[r2SCAN ΔSCF on r2SCAN+rVV10 geometries] low-cristobalite SiO₂ (101) facet terminated by single silanols at 4.9/nm², C atom (in C6H19HfN4; bonded to 3 H and N; one of 2 alike) of the adsorbed product of the step O-Hf(NEtMe)3* + N2H4 → O-Hf(NEtMe)2(NHNH2)* + HNEtMe (earlier: Hf(NEtMe)4 binds at O-H and loses NEtMe as HNEtMe), adsorbed at a surface density of 0.61 × 10¹⁴ per cm² (remark: its lab check passed, but had no case like this; the product may have lower forms): C 1s XPS peak position on a binding-energy scale zeroed at the adsorbate-free surface's vacuum level and calibrated with one measured line = 290.88 eV